Calculations on monoclinic BaCdPuO₅ in C2/c with r²SCAN+U yield a calculated Eg of 1.41 eV.
With r²SCAN+rVV10, we obtain for monoclinic Y₂In₃PaTe₆ in C2/m a calculated Eg of 0.00 eV.
Calculations on rhombohedral MgIn₁₂Sn₆ in R3̄ with DFT-r2SCAN yield a calculated Eg of 0.00 eV.
With DFT-HSE06, we obtain for tetragonal CsAmS₄ in P4/nbm a calculated Eg of 1.32 eV.
Calculations on monoclinic calcium manganese pyrophosphate in P2₁/c with DFT-HSE06 yield a calculated Eg of 5.72 eV.
With DFT-HSE06, we obtain for rhombohedral cesium metaborate in R3̄c a calculated Eg of 5.51 eV.
Calculations on orthorhombic KTa₃O₆(TeO₃)₂ in Pbcm with DFT-HSE06 yield a calculated Eg of 4.40 eV.
Calculations on tetragonal Na₂ZnGe₂Se₆ in I4/mcm with DFT-HSE06 yield a calculated Eg of 2.23 eV. In experiments on Na2ZnGe2Se6 (tetragonal), the band gap is 2.36 eV.
Calculations on monoclinic NaCl₅ in Cm with DFT-HSE06 yield a calculated Eg of 3.15 eV.
With DFT-r2SCAN, we obtain for tetragonal SrCo₂AsP in I4mm a calculated Eg of 0.00 eV.
With DFT-HSE06, we obtain for triclinic C₁₈H₁₆BrN in P1̄ a calculated Eg of 3.93 eV.
With DFT-r2SCAN, we obtain for tetragonal Pd₁₅Zn₄Bi in P4/mmm a calculated Eg of 0.00 eV.
With DFT-HSE06, we obtain for monoclinic lutetium oxyhydroxide in P2₁/m a calculated Eg of 5.59 eV.
Calculations on tetragonal germanium monoxide in I4/m with DFT-HSE06 yield a calculated Eg of 2.23 eV.
Calculations on monoclinic C₇H₅AgN₂ in P2₁/c with DFT-HSE06 yield a calculated Eg of 4.00 eV.
With DFT-HSE06, we obtain for monoclinic FeC₂O₄·2H₂O in C2/c a calculated Eg of 2.82 eV.